{"formula": "MgIrGa4", "sg": "C2/m", "xc": "r2SCAN", "L* (CIELAB colour)": 81, "color coordinate a*": 1, "CIE b*": -2, "metric chroma C*ab": 3}
{"formula": "Ga2MgPt4Y", "sg": "R-3m", "xc": "r2SCAN", "L* (CIELAB colour)": 84, "color coordinate a*": -2, "CIE b*": 11, "metric chroma C*ab": 11}
{"formula": "LiRh3", "sg": "Imm2", "xc": "r2SCAN", "L* (CIELAB colour)": 89, "color coordinate a*": 0.00, "CIE b*": 1, "metric chroma C*ab": 1}
{"formula": "RuRhPd2", "sg": "R3m", "xc": "r2SCAN", "L* (CIELAB colour)": 88, "color coordinate a*": 0.00, "CIE b*": 2, "metric chroma C*ab": 2}
{"formula": "Y3MgRhIr2In2", "sg": "Amm2", "xc": "r2SCAN", "L* (CIELAB colour)": 77, "color coordinate a*": 0.00, "CIE b*": -1, "metric chroma C*ab": 1}
{"formula": "Cu3Te4Ti", "sg": "P-43m", "xc": "r²SCAN+rVV10", "L* (CIELAB colour)": 70, "color coordinate a*": -4, "CIE b*": 9, "metric chroma C*ab": 10}
{"formula": "Ba4In2Mg", "sg": "R-3m", "xc": "r2SCAN", "L* (CIELAB colour)": 77, "color coordinate a*": -5, "CIE b*": 1, "metric chroma C*ab": 5}
{"formula": "CaIn5La6", "sg": "Immm", "xc": "r2SCAN", "L* (CIELAB colour)": 80, "color coordinate a*": 1, "CIE b*": 2, "metric chroma C*ab": 2}
{"formula": "Sr2Pd3In", "sg": "P63/mmc", "xc": "r2SCAN", "L* (CIELAB colour)": 75, "color coordinate a*": 5, "CIE b*": -2, "metric chroma C*ab": 6}
{"formula": "Al5Mg", "sg": "P1", "xc": "r2SCAN", "L* (CIELAB colour)": 97, "color coordinate a*": 0.00, "CIE b*": 0.00, "metric chroma C*ab": 0.00}
{"formula": "CaAs2P", "sg": "P-1", "xc": "r2SCAN", "L* (CIELAB colour)": 68, "color coordinate a*": -1, "CIE b*": -3, "metric chroma C*ab": 4}
{"formula": "Sc3PtCu2In3", "sg": "P-62m", "xc": "r2SCAN", "L* (CIELAB colour)": 80, "color coordinate a*": -2, "CIE b*": 15, "metric chroma C*ab": 15}
{"formula": "Cu4Ge2Zr", "sg": "P4_2/mnm", "xc": "r2SCAN", "L* (CIELAB colour)": 75, "color coordinate a*": 1, "CIE b*": 1, "metric chroma C*ab": 2}
{"formula": "HfIr2SrTi", "sg": "I-4m2", "xc": "r2SCAN", "L* (CIELAB colour)": 73, "color coordinate a*": 2, "CIE b*": 1, "metric chroma C*ab": 2}
{"formula": "Al2Co2Si", "sg": "P-3m1", "xc": "r2SCAN", "L* (CIELAB colour)": 70, "color coordinate a*": -1, "CIE b*": 10, "metric chroma C*ab": 10}
{"formula": "AgBa2I2S2", "sg": "I4/mmm", "xc": "r²SCAN+rVV10", "L* (CIELAB colour)": 42, "color coordinate a*": 14, "CIE b*": 8, "metric chroma C*ab": 16}
{"formula": "Ca2Ir4CuGe3", "sg": "P-4m2", "xc": "r2SCAN", "L* (CIELAB colour)": 80, "color coordinate a*": -4, "CIE b*": 8, "metric chroma C*ab": 9}
{"formula": "In2Mg3Rh2", "sg": "R-3m", "xc": "r2SCAN", "L* (CIELAB colour)": 75, "color coordinate a*": 2, "CIE b*": 3, "metric chroma C*ab": 4}
{"formula": "AgPdZr4", "sg": "Cmmm", "xc": "r2SCAN", "L* (CIELAB colour)": 82, "color coordinate a*": 2, "CIE b*": 1, "metric chroma C*ab": 2}
{"formula": "La3Y", "sg": "I4/mmm", "xc": "r2SCAN", "L* (CIELAB colour)": 86, "color coordinate a*": -2, "CIE b*": 1, "metric chroma C*ab": 2}
{"formula": "Hf5IrZn4", "sg": "P4/mmm", "xc": "r2SCAN", "L* (CIELAB colour)": 80, "color coordinate a*": -1, "CIE b*": 4, "metric chroma C*ab": 4}
{"formula": "ScZr4Zn", "sg": "P4/mmm", "xc": "r2SCAN", "L* (CIELAB colour)": 79, "color coordinate a*": 1, "CIE b*": 4, "metric chroma C*ab": 4}
{"formula": "Hf3N", "sg": "R-3c", "xc": "r2SCAN", "L* (CIELAB colour)": 75, "color coordinate a*": -1, "CIE b*": 1, "metric chroma C*ab": 1}
{"formula": "Ga3Ru4Zr", "sg": "R-3m", "xc": "r2SCAN", "L* (CIELAB colour)": 74, "color coordinate a*": -2, "CIE b*": 1, "metric chroma C*ab": 3}
{"formula": "B2GaPt9Y3", "sg": "P-3m1", "xc": "r2SCAN", "L* (CIELAB colour)": 80, "color coordinate a*": -2, "CIE b*": 6, "metric chroma C*ab": 7}
{"formula": "LaNi4Sn6", "sg": "Fmm2", "xc": "r2SCAN", "L* (CIELAB colour)": 78, "color coordinate a*": 2, "CIE b*": 1, "metric chroma C*ab": 2}
{"formula": "Sr2Pt4In3Sb", "sg": "P-4m2", "xc": "r2SCAN", "L* (CIELAB colour)": 84, "color coordinate a*": 0.00, "CIE b*": 10, "metric chroma C*ab": 10}
{"formula": "Ni5PtSn2", "sg": "I4/mmm", "xc": "r2SCAN", "L* (CIELAB colour)": 84, "color coordinate a*": -1, "CIE b*": 11, "metric chroma C*ab": 11}
{"formula": "Nb5Sn2Ge", "sg": "I4/mcm", "xc": "r2SCAN", "L* (CIELAB colour)": 77, "color coordinate a*": 0.00, "CIE b*": 3, "metric chroma C*ab": 3}
{"formula": "CaRh2Zn9", "sg": "I4_1/amd", "xc": "r2SCAN", "L* (CIELAB colour)": 82, "color coordinate a*": 0.00, "CIE b*": 2, "metric chroma C*ab": 2}
{"formula": "La4Ir3", "sg": "C2/m", "xc": "r2SCAN", "L* (CIELAB colour)": 72, "color coordinate a*": -1, "CIE b*": 0.00, "metric chroma C*ab": 1}
{"formula": "Ca2Au2Bi", "sg": "Cmmm", "xc": "r²SCAN+rVV10", "L* (CIELAB colour)": 73, "color coordinate a*": 9, "CIE b*": -1, "metric chroma C*ab": 9}